Ge2TeSe (space group Cm) was studied in a fit to the RPA's screening (on r²SCAN's bands), where its inverse screening length equals 1.22 Å⁻¹.